Calculated properties

According to RPA@r2SCAN, rock-salt SnS [Fm-3m] (remark: doubtful: it includes the strain energy of another functional's geometry) has a relative energy vs. the Imm2 polymorph of 8.39 meV per atom.
At the BLYP level, YAgAl [P-6m2, No. 187] (remark: doubtful: it includes the strain energy of another functional's geometry) shows a relative energy vs. the Imm2 polymorph of 14.12 meV per atom.